Computed values

Task: estimate the transition-state theory on rev-vdW-DF2//r²SCAN+rVV10 (no better than guessing on published processes) result for the initial uptake of bis(ethylbenzene)molybdenum after the inhibitor ethanol (100 Pa; a full layer wherever it stays) on bare Mo(110) versus amorphous Si3N4 with 4.3 NH2 and 4.3 NH per nm² (precursor at 10 Pa) (remark: this method missed its lab check on sticking probabilities; first steps on ideal surfaces, not a film's selectivity; one patch of a glass that a learned potential made; the slab has a lower form; this approach missed its lab check on selectivity; uptake on Mo(110) is rough; uptake on Si3N4 is rough).
Answer: log10 of the uptake rate on Mo(110) over that on Si3N4 (150 °C) 5.3, log10 of the uptake rate on Mo(110) over that on Si3N4 (250 °C) 4.4 and log10 of the uptake rate on Mo(110) over that on Si3N4 (350 °C) 3.9